Calculated properties

orthorhombic TiSe₃ (titanium triselenide) in Cmcm, at 1 GPa by DFT (r2SCAN) -> mean density of states in a window of roughly ±0.2 eV centred on E_F 0.093 states/eV per atom
rhombohedral PbSnCd₂Se₄ in R3m by DFT (r2SCAN) -> crystallographic density D_x 7.028 g/cm³, mean distance to the closest neighbouring atom 2.923 Å, lattice parameter a 4.168 Å, lattice parameter c 40.83 Å, mean Cd-site bond distance (CN = 6) 2.877 Å
Co2Ru4Ni6Cu3 in C2/m, -0.75% uniaxial strain along [010] by HSE12 (remark: doubtful) -> V/N 13 Å3/atom
face-centered cubic argon, at 8 GPa by HSE06+D3 -> V/N 24 Å3/atom
HfZrO2Se2 in Pmm2, at 8 GPa by GW (G₀W₀@PBE) -> computed direct band gap 1.657 eV
monoclinic Mg₂SnO₄ (magnesium orthostannate) in C2/m, +0.75% uniaxial strain along [100] by DFT (PBEsol) (remark: doubtful) -> hole effective mass m_h* harmonically averaged over directions 2.640 m_e
cubic CoV in Pm3̄m, +1% uniaxial strain along [110], other dimensions held by PBEsol+DMFT -> largest long-lived d-shell local moment in the paramagnetic state 0.755 μB, largest instantaneous d-shell magnetic moment 1.962 μB, ratio of the quasiparticle effective mass to the band mass 2.073
tetragonal PSO in I4/mmm by DFT (PBEsol) -> mean density of states in a window of roughly ±0.2 eV centred on E_F 0.121 states/eV per atom
rhombohedral TaCrW₂C₃ in R3m, at 12 GPa by revTPSS -> mean density of states in a window of roughly ±0.2 eV centred on E_F 0.520 states/eV per atom
orthorhombic Fe₄Si₃Ge₃ in C222, +0.75% uniaxial strain along [001] by CHGNet 0.3.0+D3(BJ) (machine-learned potential) -> V/N 13 Å3/atom
Cd4ZnSe3STe in C2, C2 order with 40% unlike pairs by hybrid DFT (HSE06) -> V/N 28 Å3/atom
rhombohedral K₂Pb₂AsP in R3m by DFT (PBEsol) -> hole effective mass m_h* harmonically averaged over directions 0.428 m_e
monoclinic H₃PO₄ (phosphoric acid) in Cm, at 1 GPa by HSE06+D3 -> lattice parameter a 5.718 Å, lattice constant b 6.348 Å, lattice parameter c 4.486 Å, crystallographic density D_x 2.277 g/cm³, mean distance to the closest neighbouring atom 1.105 Å, minimum first-shell distance around H 0.972 Å; vs lab value: H3PO4 (phase not stated) at ambient pressure: density 2.064 g/cm³ (78 K, gas volumetry)
cubic SrMoS₃ in Pm3̄m, at 6 GPa by PBEsol+DMFT -> largest long-lived d-shell local moment in the paramagnetic state 0.359 μB, largest instantaneous d-shell magnetic moment 1.807 μB, ratio of the quasiparticle effective mass to the band mass 1.228
BaZrTiO5 in C2/c, on the lattice of BaZrGeO5 by hybrid DFT (HSE06) -> strong-absorption onset (α = 10 μm⁻¹) 5.845 eV, reflectivity R(λ = 589 nm) 10.81 %, RI at 589 nm 1.980, extinction coefficient k at 589 nm 0.000, RI at 193 nm 2.763, extinction coefficient k at 193 nm 0.746
trigonal Mo₂SSe₃ in P3m1, +1.5% biaxial strain in the (0001) plane by r2SCAN+D3(BJ) -> computed direct band gap 1.059 eV
monoclinic K₄CuAgSbBi in Cm, +1.5% uniaxial strain along [001] by GW (G₀W₀@r2SCAN) -> computed direct band gap 1.938 eV
orthorhombic Hf₂S₃Se in Fmm2, at 12 GPa by HSE06+D3(BJ) -> computed band gap 0.0 eV
trigonal Mg₂TaO₃ in P3̄m1 by rSCAN -> mean density of states in a window of roughly ±0.2 eV centred on E_F 0.141 states/eV per atom
orthorhombic La₂Pt in Pnma by DFT (PBEsol) -> formation energy -0.8 eV/atom
hexagonal CuAl₃ in P6₃/mmc, on the lattice of RhAl3 by DFT (r2SCAN) -> reflectivity R(λ = 589 nm) 85.67 %, RI at 589 nm 1.514, extinction coefficient k at 589 nm 5.995, RI at 193 nm 0.592, extinction coefficient k at 193 nm 2.144
Ti6C5S in C2/m, at 6 GPa by DFT (r2SCAN) -> mean density of states in a window of roughly ±0.4 eV centred on E_F 0.280 states/eV per atom
monoclinic C₁₀H₄Bi₂S₂ in P2₁/c, +1% biaxial strain in the (001) plane by HSE06+D3(BJ) (remark: doubtful) -> computed direct band gap 0.734 eV
monoclinic SnReTe₄ in C2/m by hybrid DFT (HSE06) (remark: doubtful: it includes the strain energy of another functional's geometry) -> formation energy 0.0 eV/atom